alpha-quartz SiO$_{2}$, $\mathrm{Mg_{Si}}$-$\mathrm{Mg_{Si}}$ pair, ground-state configuration in each charge state
functional: hybrid DFT (HSE06)
remark: depends on the cell's size; not checked against measurements
pressure coefficient of the (-1/-2) transition level relative to the valence band maximum: -50 meV/GPa
pressure derivative of the (-1/-2) level depth below the conduction-band minimum: 155 meV/GPa